crystal & symmetry & case & theory & remark & result \\
\hline
Si0.75Ge0.25(001)/SiO2 heterostructure with the Si0.75Ge0.25 epitaxially strained to Si & - & Si atom (bonded to 3 Si at 2.36 to 2.62 Å and 1 Ge at 2.41 Å; 2.2 Å from the defect's centre; 3.3 Å into the Si0.75Ge0.25 from the interface) at a Si vacancy (charge -2; 4.8 Å into the Si0.75Ge0.25 from the interface) in a stack & HSE06 ΔSCF & atoms' shifts narrowly missed their lab check; one small model of the interface; the alloy is an ordered stand-in; the frozen core made Si's shifts 12% too large in test molecules & ΔE_B(Si 2p) relative to the same atom in the defect-free system -1.06 eV \\
chlorine-functionalized SiO2(101) in the α-cristobalite phase with 4.9 Cl per nm² & - & reaction SiMe3(NMe2) → SiMe3* + NMe2* (opening one of the surface's Si-O bonds; SiMe3(NMe2) = (dimethylamino)trimethylsilane), surface cell area 1.63 nm² & r2SCAN+rVV10 & this method missed its lab check on barriers & ΔE‡ (from the adsorbed state) 2.75 eV; saddle-point energy relative to the isolated reactants 2.35 eV \\
a free-standing (210) film of 4 cation layers cut from brookite (Pbca) TiO2 & - & indexed on a 9.2 × 5.4 × 5.1 Å cell, bare & r2SCAN+rVV10 & not checked against measurements & average cation Bader charge in cation layer 1 from the surface (averaged over both surfaces) 2.30 e; average cation Bader charge in cation layer 2 from the surface (averaged over both surfaces) 2.35 e \\
cubic HfO2 (111) slab model (space group P-43m, 8 cation layers, no substrate) & - & bare slab, symmetry preserved & r2SCAN+rVV10 & not checked against measurements; keeps its phase only while its symmetry is held & out-of-plane distance between metal-ion layers 7 and 8, numbered from the termination with the higher vacuum level 2.871 angstrom \\
gas-phase dissociation SiCpF2 → SiCpF + F & - & - & B2GP-PLYP-D3(BJ)//ωB97X-D3(BJ) & not checked against measurements & BDE(0 K) 4.33 eV \\
clean (110) surface of tungsten & - & reaction [C6H5N]H* + Hf(OiPr)4 → [C6H5N]Hf(OiPr)3* + iPrOH (Hf(OiPr)4 = tetraisopropoxohafnium) at a full inhibitor layer of aniline (bound by aniline → C6H6N* + ½ H2; 2.0 per nm²), surface cell area 1.48 nm² & r2SCAN+rVV10 & not checked against measurements & saddle-point energy relative to the isolated reactants -1.42 eV; ΔE‡ (from the adsorbed state) 0.66 eV; reaction energy from the separated reactants to the adsorbed products -1.57 eV; overall energy change of reaction from isolated reactants to isolated products -1.39 eV \\
the gas-phase reaction Ru(CO)4 → Ru(CO)3 + CO & - & - & CCSD(T)//PBE0-D3(BJ) & - & enthalpy of bond dissociation at 298 K 161.1 kJ mol⁻¹ \\
H3O⁺-assisted Si–O bond scission of Si(OH)3-OH by aqueous HF & - & 3 additional explicit water molecules, 1 M preassociated etchant, associative pathway & ωB97M-V/SMD//B3LYP-D4 & this method missed its lab check & gas-phase ΔE_el part of the activation Gibbs energy at 25 °C -24.3 kJ mol⁻¹; continuum solvation contribution to ΔG‡ at 25 °C 14.9 kJ mol⁻¹; contribution of the zero-point energy change to the free energy of activation at 25 °C 13.6 kJ mol⁻¹; ΔH‡_thermal (25 °C, excl. ZPE) -2.7 kJ mol⁻¹; −TΔS‡ at 25 °C 57.8 kJ mol⁻¹ \\
Si substituting for Co at the coincidence interface of B20 CoSi(001) with Ta-terminated WC-type TaN(0001) & - & most stable site, one antisite atom per 1.54 nm², matched at 8:21 surface cells, rotated by 0°, TaN strained by -0.5% and -1.5% & r²SCAN & an idealized interface, with no sites tried inside the TaN; the host has moments that may be an artifact; the interface was relaxed in a higher electronic state & d_min(Si-Si) from the antisite atom 2.27 angstrom; smallest Si-Co interatomic spacing involving the antisite atom 2.32 angstrom; smallest Si-Ta interatomic spacing involving the antisite atom 2.50 angstrom; Bader charge of the antisite Si atom -0.22 e; Voronoi polyhedron volume, Si antisite 12.3 Å3 \\
amorphous Al2O3 with 7.2 OH per nm² & - & reaction O-[C3H9Si]* + MoO2Cl2 → O-MoOCl2(O[C3H9Si])* at a full inhibitor layer of (dimethylamino)trimethylsilane (bound by SiMe3(NMe2) + H* → SiC3H9* + C2H7N; 2.7 per nm²), less one molecule per cell,, 1.11 nm² cell, gas at 10 Pa & transition-state theory on r2SCAN+rVV10 & not checked against measurements; from a constrained structure, not a true saddle; one patch of a glass that a learned potential made; the product can fall back, so it assumes a further step that takes 1 s; the slab has a lower form; with estimated vibrations & log10 of net reaction events per site per second at 250 °C, disregarding competing reactions -3.3; log10 of net reaction events per site per second at 400 °C, disregarding competing reactions -3.4; log10 of net reaction events per site per second at 550 °C, disregarding competing reactions -5.2 \\
the gas-phase dissociation WF5(NHMe) → WF4(NHMe) + F & - & - & ωB97M-V//ωB97X-D3(BJ) & not checked against measurements & BDE(0 K) 4.30 eV \\
freestanding Hf0.5Zr0.5O2 membrane with (101) faces and 5 cation layers, derived from the tetragonal P42/nmc polymorph & - & orientation given in the axes of a 3.6 × 3.6 × 5.2 Å cell, Hf planes alternating with Zr planes, 1 NH3 per surface, in-plane cell area 45 Å² & r2SCAN+rVV10 & not checked against measurements; it may have no barrier to the lower form; sensitive to the arrangement of H; only metastable & magnitude of the vacuum-level step across the film 0.20 eV; ionisation potential shift relative to the clean slab (measured from the bulk valence band maximum, averaged over the two faces) -1.44 eV \\
clean (110) surface of molybdenum & - & H2O adsorbed on a full inhibitor layer of 3-hexyne (bound by hexyne → C6H9* + ½ H2; 3.3 per nm²), lateral cell area 1.54 nm², under 10 Pa of gas & transition-state theory on r2SCAN+rVV10 & this method missed its lab check on layers' densities and losses & log10 θ_mol,eq (fractional, non-reactive) at 250 °C -7.7 \\
one added water molecule (whole or as two hydroxyls) in amorphous InGaZnO4 of low density (5.24 g/cm³) & - & at a site beside a void where it rests at charge 0 as two hydroxyls, with O bonded to Zn at 2.04 Å, In at 2.21 Å, Zn at 2.27 Å, and O bonded to Zn at 1.98 Å, In at 2.15 Å, Fermi level at the conduction band minimum, against water vapour & r²SCAN & a learned potential made the glass; not checked against measurements, and a related check on crystals missed; without dispersion; one site in one model & energy of formation for charge state 0 -1.35 eV \\
gas-phase dissociative electron attachment e⁻ + RhCp(CO)(NCMe) → Rh(CO)(NCMe)⁻ + Cp & - & NCMe: acetonitrile & PBE0-D3(BJ)//ωB97X-D3(BJ) & not checked against measurements & minimum energy thermochemically required for the reaction at 0 K 2.25 eV \\
hexagonal GaN & - & Ge replacing Ga, defect charge of +1 & PBEsol & - & on-site force constant of Ge along the softest direction 25.3 eV/Å²; middle eigenvalue of the on-site force-constant matrix of Ge 26.5 eV/Å²; on-site force constant of Ge along the stiffest direction 26.5 eV/Å² \\
the reaction SiH4* → SiH3* + H* on Rh(111) precovered with 4.0 Cl per nm² & - & 1.01 nm² cell & RPBE//rev-vdW-DF2 & any barrier to entering the layer is left out; no saddle was found on the path; further bonds break past the saddle & highest energy on the proposed pathway, relative to the vapour-phase reactant 0.24 eV \\
TS2 for Si–N bond cleavage in Si(OH)3–NHSiF3 (silicon nitride cluster model) by HF2⁻ in water & - & 3 further explicit waters, etchant at 1 mol/L, associative path; at this point: 2 H transfers & ωB97M-V/SMD//B3LYP-D4 & - & Si-N Wiberg bond order (bond to the leaving group) 0.70; IAO net charge q(Si) of the central atom 1.89 e; IAO charge on the leaving N -1.23 e \\
gas-phase dissociative electron attachment e⁻ + Ni(OMe)2 → Ni(OMe) + OCH3⁻ & - & - & ωB97M-V//ωB97X-D3(BJ) & not checked against measurements & minimum energy thermochemically required for the reaction at 0 K 2.11 eV \\
α-Si3N4 & #159 & Ba replacing Si, Wyckoff position 6c, coordinated by 4 N at an average distance of 1.74 Å, most favourable growth conditions, Δμ_Ba = -2.52 eV and Δμ_Si = -1.6 eV relative to the elemental phases & r2SCAN with HSE06 band edges + a polaron self-interaction correction & not converged with the cell's size; not checked against measurements & defect formation energy of the -1 charge state for E_F at the valence band edge 9.34 eV; formation energy with the Fermi level at midgap 6.27 eV \\
Ta(CH3O)3(NH)/ε-TaN(10-11) (N-terminated surface) & - & - & rev-vdW-DF2 & - & Ta–N bond length in the adsorbate 2.21 angstrom \\
gas-phase bond fission of C2F4 yielding C2F3 + F & - & parent molecule: tetrafluoroethylene & r2SCAN-D4//ωB97X-D3(BJ) & not checked against measurements & BDE(0 K) 5.30 eV \\
Ga-Zn-O in the amorphous phase (Ga:Zn at. ratio 2:1) & - & O atom (neighbours Ga at 1.90 Å (which has 5 O), Ga at 1.91 Å (3 O), Zn at 1.95 Å (4 O); 2.38 Å from the defect) at an O vacancy holding one H (charge -1; as H on metal; the missing O was bonded to 2 Ga and 1 Zn; nearest metals Ga at 1.4 Å, Zn at 1.5 Å, Ga at 2.1 Å, Zn at 3.1 Å and Ga at 3.3 Å) & HSE06 ΔSCF on r2SCAN geometries & not checked against measurements; a learned potential made the glass; metals trap two of the electrons, and in HSE06 such forms are almost never as stable as charge +1; without the cell's charged background, about 0.2 eV higher per unit of positive charge & ΔBE(O 1s) relative to the O mean in the defect-free film -0.87 eV \\
(La_Hf, V_O) defect pair at the 180° domain wall parallel to (110) in the polar orthorhombic Pca2₁ phase of HfO2 & - & with the tetragonal pattern reversed and the polar layers in register, charge +1, defect at (0, 0, 0) and (0.25, -0.25, 0.25) of the non-polar parent's cell, 3-fold O site, one defect per 73 Å² of wall & HSE06 on r2SCAN+rVV10 geometries & not checked against measurements; uncorrected for its images' field, which can attract the wall & abs(E_domain 1 − E_domain 2) of the defect 0.001 eV \\
clean (110)-oriented GaAs surface & - & reaction PH3(g) → PH2* + H* (dissociative adsorption; PH2 goes to the Ga atom and H to the As atom) at two bonded surface atoms (bare Ga and bare As), 1.35 nm² supercell & HSE06-D3(BJ)//r2SCAN+rVV10 & r2SCAN+rVV10 missed its lab check on barriers & transition-state energy relative to the adsorbed state 1.44 eV; energy of the transition state above the separated reactants 0.48 eV; reverse activation barrier E_a(rev) 1.19 eV \\
hydrogenated amorphous silicon carbon nitride (SiCN:H) with 21 at.% H (model composition Si46N32C26H28) & - & one HCl molecule & transition-state theory on rev-vdW-DF2 on r2SCAN+rVV10 geometries & not checked against measurements; the glass is a bond-switching model; for the intact gas, which may also react with the glass; may be too low, as a cell with no path isn't counted; uncertain by an order of magnitude or more; a real film may be far more permeable & log10 of the permeability in mol/(m s Pa) (dilute gas, 200 °C, median from one cell) -25.3; log10 of the permeability in mol/(m s Pa) (dilute gas, 400 °C, median from one cell) -22.2 \\
NH over a complete fcc-hollow H adlayer on Ru(0001) & - & molecular adsorbate, areal density 0.99 nm⁻² & r2SCAN+rVV10 & at best metastable, as a reacted form is lower in r2SCAN+rVV10; a bond of the surface opens & shortest adsorbate–surface N–Ru distance 2.00 angstrom; largest change in N-H bond length on adsorption -0.025 angstrom \\
missing O atom with N added, near the boundary of amorphous Al2O3 on amorphous SiO2 & - & 1.2 Å into the a-Al2O3 from interface 1 & HISS & one site in one model; not checked against measurements & binding energy of N relative to a free N atom (positive if bound), charge state 0 before and after binding 6.34 eV; energy released on binding a free N atom, with the Fermi level at the conduction-band minimum of amorphous Al2O3 9.82 eV \\
the gas-phase reaction [Ag(OH)]2 → 2 Ag(OH) & - & - & ωB97M-V//PBE0-D3(BJ) & not checked against measurements & heat of dissociation at 298 K 179.0 kJ mol⁻¹; ΔG (298 K, 1 bar) 132 kJ mol⁻¹; ΔG (500 K, 1 bar) 100 kJ mol⁻¹; ΔG (700 K, 1 bar) 69 kJ mol⁻¹ \\
bare Pt(111) & - & one impact of a neutral 6.8 eV Xe atom, incident at 30° from the normal, on a line that passes 1.27 Å from Pt at the top and 1.59 Å from Pt at the top, slab at 0 K, depths below the host's highest atom, negative above it & r2SCAN molecular dynamics & one trajectory, not a mean & nearest-neighbor distance of the projectile at t = 120.9 fs 2.40 angstrom; nearest-neighbor distance of the projectile at t = 156.9 fs 2.59 angstrom; nearest-neighbor distance of the projectile at t = 192.9 fs 3.03 angstrom; nearest-neighbor distance of the projectile at t = 228.9 fs 3.48 angstrom; nearest-neighbor distance of the projectile at t = 300.9 fs 4.37 angstrom; nearest-neighbor distance of the projectile at t = 336.9 fs 4.74 angstrom \\
2H-MoTe2 & P63/mmc & Sb on Te's site, with the pure elements as reservoirs & rev-vdW-DF2 with HSE06 band edges & not checked against measurements & formation energy with the Fermi level at midgap 0.90 eV; thermodynamically stable charge state at E_F = E_VBM + E_g/2 -1 e \\
H3PO4-assisted hydrolysis of the Si–N bond in the silicon nitride cluster model Si(NH2)F2-NHSiH3 in aqueous solution & - & 3 additional explicit H₂O, etchant at 1 mol L⁻¹, associative reaction path & B3LYP-D4/C-PCM & this method missed its lab check; probably overstates the barrier, as another protonated group would leave first; ωB97M-V's Si-N barriers are far below those from measured etch rates & ΔG(lower → upper point) at T = 25 °C using the barrier-determining pair from ωB97M-V 60.1 kJ mol⁻¹ \\